DFT results

Within DFT-LDA, Ba2InSbSe5 (Cmc2_1) (biaxially strained by -3% in the (001) plane) is found to have a maximum first-shell bond length around barium of 3.850 Å and a strain along the (001) plane normal of 3.680 %. Within DFT (PBEsol), BaFe2S3 (Cmcm) is found to have a maximum first-shell bond length around barium of 3.788 Å. Within DFT (PBEsol), Ba4Ti3O10 (Cmce) is found to have a maximum first-shell bond length around barium of 2.860 Å. Ba2Sn3 (Immm) (biaxially strained by +1.6% in the (010) plane) was studied in DFT (PBEsol), where its maximum first-shell bond length around barium equals 4.311 Å and its strain along the (010) plane normal equals -1.247 %. Ba3Al2Si2 (Immm) (biaxially strained by +3% in the (100) plane) was studied in r2SCAN meta-GGA, where its maximum first-shell bond length around barium equals 3.831 Å and its strain along the (100) plane normal equals -0.882 %. Within DFT (PBE), Ba2TiSnO6 (Pmm2) (-2.4% biaxial strain in the (100) plane) is found to have a maximum first-shell bond length around barium of 2.973 Å and a strain along the (100) plane normal of 1.684 %. Within r2SCAN meta-GGA, BaCaMg4P4 (P2/m) (+1% biaxial strain in the (100) plane) is found to have a maximum first-shell bond length around barium of 3.221 Å and a strain along the (100) plane normal of -0.538 %. orthorhombic Ba2LaCu3O7 (biaxially strained by +3% in the (001) plane) was studied in r2SCAN meta-GGA, where its maximum first-shell bond length around barium equals 2.943 Å and its strain along the (001) plane normal equals -2.221 %. BaNi2As2 (C2/m) (biaxially strained by -2% in the (001) plane) was studied in DFT (PBE), where its maximum first-shell bond length around barium equals 4.241 Å and its strain along the (001) plane normal equals 1.612 %. Ba2SI2 (Ibam) (uniaxial strain ε = +3% along [010]) was studied in DFT (PBE), where its maximum first-shell bond length around barium equals 2.989 Å and its average transverse strain equals -1.227 %. Ba3ZrTi2O9 (Cmm2) (+0.8% biaxial strain in the (100) plane) was studied in DFT (PBEsol), where its maximum first-shell bond length around barium equals 3.003 Å and its strain along the (100) plane normal equals -0.454 %. Within DFT (PBEsol), BaZrO3 (I4/mcm) (uniaxial strain ε = -0.5% along [001]) (remark: doubtful) is found to have a maximum first-shell bond length around barium of 3.047 Å. Within DFT (PBE), cubic BaF2 (under uniaxial strain of +1.6% in the [111] direction, other dimensions fixed) is found to have a maximum first-shell bond length around barium of 2.736 Å. Within r2SCAN meta-GGA, BaZnF4 (Cmc2_1) (uniaxial strain ε = -0.5% along [100]) is found to have a maximum first-shell bond length around barium of 3.006 Å and an average transverse strain of 0.236 %. Within DFT (PBE), BaAg2ZrTe4 (Cmm2) (uniaxial strain ε = +0.5% along [010]) is found to have a maximum first-shell bond length around barium of 3.802 Å and an average transverse strain of -0.070 %. BaPI (Cc) (biaxially strained by +2.4% in the (100) plane) was studied in DFT (PBEsol), where its maximum first-shell bond length around barium equals 3.512 Å and its strain along the (100) plane normal equals -2.914 %.